Computed values

crystal  symmetry  system  functional  remark  result
orthorhombic Rh2GeSb  Pmc2_1, #26  -  PBEsol  -  formation energy -0.6 eV per atom
monoclinic Ni5Si  C2/m, #12  -  r2SCAN  -  net magnetization 0.3 μB per atom
orthorhombic Sr2MnO3  Immm, #71  ε_[010] = -0.5%, uniaxial  rigid-ion Morse (force field)  doubtful: it relaxed to a cell whose proportions differ from the given one's by over 8%  strain energy 0.179 meV/atom; applied uniaxial stress (σ > 0 for tension) -0.751 GPa
rhombohedral K2NaYI6  R3, #146  -  r2SCAN  without LO-TO splitting  highest-frequency Γ mode without LO–TO splitting 159 cm^-1